First-principles data

Compound  Space group  Case  Functional  Remark  Result
the gas-phase ligand exchange Zr(CH3)2Cl2 + Al(CH3)3 → Zr(CH3)3Cl + Al(CH3)2Cl  -  -  ωB97X-D3(BJ)  -  Zr-C distance (new bond in the first product) 2.20 Å; Zr-C Mayer bond order (new bond in the first product) 1.03; Hirshfeld charge on the Zr in the first product 0.73 e; Al-Cl distance (new bond in the second product) 2.11 Å; Al-Cl Mayer bond order (new bond in the second product) 1.14; Hirshfeld charge on the Al in the second product 0.58 e
hydroxylated m-HfO2(001) (7.6 μ-OH per nm²)  -  band of the O-H stretch of hydrogen-bonded OH bonded to two Hf (4 modes per cell), computational cell 1.1 nm² in area  HSE06-D3(BJ)  -  mean length of the stretching bonds 0.974 Å
La,Ti-codoped polar orthorhombic (Pca2_1) Hf0.5Zr0.5O2 with La on 12.5% and Ti on 6.25% of the cation sites and compensating vacancies on 3.12% of the O sites  -  fully relaxed, one Hf13Zr13La4Ti2O62 special quasirandom structure (SQS), single-domain, x_1 along the long axis and x_3 along P, with P referenced to fluorite  LDA  not checked against measurements; the polar phase is strongly distorted; functionals disagree widely  piezoelectric constant e33 0.13 C/m²
Rh(111) (clean surface)  -  ordered monolayer of the alcohol C8H18O (R-OH → RO* + ½ H2, R = octyl), 4.6 molecules/nm², 2 per cell  r2SCAN+rVV10 on rev-vdW-DF2 geometries  this kind of calculation missed its lab check; such changes were mostly too negative  change in work function on coating -1.48 eV
amorphous In-Ga-Zn-O (In:Ga:Zn = 3:2:1)  -  Ga atom (bonded to 4 O; 3.86 Å from the defect) at an O vacancy holding one H (charge -1; as H on metal; the missing O was bonded to 1 In, 1 Ga and 1 Zn; nearest metals Zn at 1.9 Å, Ga at 1.9 Å, In at 2.2 Å, Ga at 3.2 Å and In at 3.7 Å)  HSE06 on r2SCAN geometries  such values missed their lab check; a learned potential made the glass; metals trap two of the electrons, and in HSE06 such forms are almost never as stable as charge +1; the sign means little, as η is near 1  quadrupole coupling C_Q of ⁷¹Ga -12.7 MHz
single Mo adatom on the Al(111) surface whose outermost layer is one-quarter Si  -  -  transition-state theory on PBEsol with r2SCAN+rVV10's prefactor  not checked against measurements; the adatom is metastable, as it's lower once it enters or rearranges the surface; the added element's arrangement is assumed  rate per path of hopping in the easiest direction (25 °C) 3.5e-09 s⁻¹; rate per path of hopping in the easiest direction (100 °C) 7.2e-05 s⁻¹; rate per path of hopping in the easiest direction (250 °C) 5.9 s⁻¹; rate per path of hopping in the easiest direction (400 °C) 3100 s⁻¹
rutile stannic oxide  -  complex of an Al-for-Sn substitution and a Sb-for-Sn substitution, charge-state-specific ground-state geometry  HSE06  not checked against measurements  relaxation volume (charge 0) -10.6 Å³; slope of the formation energy with tensile biaxial strain in the (001) plane (charge 0) 123 meV/%; slope of the formation energy with tensile strain under uniaxial stress along [100] (charge 0) 26 meV/%
reaction MoH2Cp2(g) + 2 SiH4(g) → MoSi2(s) + CpH(g) + 3/2 C2H4(g) + C2H2(g) + 3 H2(g)  -  -  ωB97M(2) with measured sublimation enthalpies and rev-vdW-DF2's formation energy of the solid  the same calculation in ωB97M-V missed its lab check  reaction enthalpy at 298 K 0.34 eV
calcium-doped Hf0.75Zr0.25O2 in the polar Pca2_1 phase, Ca on 6.25% of cation sites with compensating V_O on 3.12% of O sites  -  zero external stress, single Hf23Zr7Ca2O62 SQS cell, lowest-lying free (unconstrained) switching path found, 32-f.u. cell  r2SCAN+rVV10  not checked against measurements  switching barrier 26.1 meV per formula unit
sapphire (aluminum oxide)  -  complex of a N-for-O substitution and an interstitial Cu atom, charge +2, spin 1, about C1 symmetry, nucleus: N with 4 Al at 1.90 to 2.03 Å and 1 Cu at 1.94 Å, part of the defect, 1.94 Å from the atom with the most spin  r2SCAN on HSE06 geometries  -  quadrupole coupling eQVzz/h of ¹⁴N 3.68 MHz; net spin on the atom (in its Voronoi cell) 0.387 electrons
oxygen at an interstitial site near the junction of monoclinic-phase HfO2(001) and amorphous SiO2  -  2.2 Å into the monoclinic HfO2 from interface 1, bonded to 2 Hf + 1 O at charge +2, bonded to 2 Hf + 1 Si at charge -2  HISS  one site in one model; the defect moves or rebonds away from this site; not converged with the cell's size; its depth differs with its charge; the same calculation in HSE06 missed its lab check  transition level above valence band of monoclinic HfO2 (0/-2) 2.58 eV
CH3O* → CH3* + O*, Al/Cu-terminated η2-CuAl(001), axes b < c < a  -  -  RPBE//rev-vdW-DF2  not checked against measurements  reaction energy (each species adsorbed separately) -0.90 eV
pyridine adsorbed on β-Si3N4(0001) with 6.0 Cl and 6.0 NH per nm²  -  undissociated, 0.67 molecules/nm²  HSE06-D3//r2SCAN+rVV10  not checked against measurements  adsorption energy (negative if bound) -0.38 eV
H/Ge(100)-(2×1) (1 ML, one H per dimer atom)  -  Al atom (in C4H10AlO; bonded to O and C, and to Ge of the surface) of the adsorbed product of the step Ge-H* + AlMe2(OiPr) → Ge-AlMe(OiPr)* + CH4, at a coverage of 0.78/nm²  r2SCAN ΔSCF on r2SCAN+rVV10 geometries  not checked against measurements; the product may have lower forms  core-level Al 2p3/2 binding-energy shift (relative to Al bonded to O and 2 C in gaseous AlMe2(OiPr)) -1.31 eV; initial-state part of the Al 2p3/2 shift (relative to Al bonded to O and 2 C in gaseous AlMe2(OiPr)) 0.94 eV; final-state (screening) part of the Al 2p3/2 shift (relative to Al bonded to O and 2 C in gaseous AlMe2(OiPr)) -2.25 eV
Pd2Si (palladium silicide)  P-62m, hexagonal  B_{i} diffusion, along the slowest axis, only weakly anisotropic  r2SCAN + harmonic transition-state theory  not checked against measurements  log10 of the diffusivity in m²/s (100 °C) -23.1; log10 of the diffusivity in m²/s (400 °C) -15.7; log10 of the diffusivity in m²/s (800 °C) -12.3; activation energy of diffusion (Arrhenius slope at 400 °C) 1.23 eV; log10 of the diffusion prefactor D0 in m²/s (400 °C) -6.5
ferroelectric t-BaTiO3(001) (P4mm) between (001)-oriented aluminum plates with no voltage across them  -  16 cation planes thick, ending in TiO2 below and BaO above, fcc Al strained to fit the film, started as one domain, polarized toward the top interface, polarity named as it started  spin-polarized r2SCAN+rVV10 on geometries relaxed without spin  the same calculation in HSE06 missed its lab check; the film split into two opposed domains, so its polarization and field are only means; an electrode reconstructed; carriers spilled into the film in r2SCAN+rVV10, so barriers and fields reflect a pinned band edge, not the interface; rough, as the potential in the film isn't linear  electron barrier (interface that the polarization points away from) -0.19 eV; electron barrier (interface that the polarization points toward) -0.55 eV; hole barrier (interface that the polarization points away from) 2.34 eV; hole barrier (interface that the polarization points toward) 2.70 eV